(001)-oriented ReTe2 surface (space group Pa-3), 13.1 Å thick by GGA-PBEsol => density of states within about 0.2 eV of the Fermi level 0.603 states/eV per atom